Computed values

Q: What does r2SCAN molecular dynamics give for a primary Si recoil in silicon [#227] (PKA coordinated by 4 Si, 144-atom supercell, 0 K, recoil direction [0.03 -1 0.37], 43° from the direction to a bonded neighbor, impact parameter 1.2 Å with the Si atom 4.3 Å ahead, single trajectory, PKA energy 15.7 eV)?
A: The potential energy over the perfect crystal's (at 3.26 fs) is 0.76 eV, the potential energy over the perfect crystal's (at 5.51 fs) is 2.00 eV, the potential energy over the perfect crystal's (at 7.86 fs) is 3.52 eV, the potential energy over the perfect crystal's (at 11.73 fs) is 5.15 eV, the potential energy over the perfect crystal's (at 17.46 fs) is 5.39 eV and the potential energy over the perfect crystal's (at 25.22 fs) is 6.79 eV.

Q: What does RPBE on r2SCAN geometries give for a primary N recoil in silicon nitride (beta-Si3N4 lattice, 182 atoms, 0 K, site with 3 Si nearest neighbours and on no triad axis, knock-on direction ca. 3° from antiparallel to one outgoing bond vector, at 54° to an outgoing bond vector and 93° to the c axis, extrapolating to pass 0.2 Å from an N site after 4.2 Å, single run at recoil energy 20.6 eV) (remark: not checked against measurements)?
A: The potential energy over the perfect crystal's (at the trajectory's highest frame) is 15.61 eV.